pseudomorphic Co on graphene, 2 monolayers
functional: r²SCAN+rVV10
work function: 5.13 eV
shortest distance from the first layer to substrate C: 2.19 Å
Bader charge per atom of the first layer: 0.13 e
magnitude of the top layer's Hirshfeld spin moment per atom: 1.85 μB
top layer's d-band centre relative to the Fermi level: -1.96 eV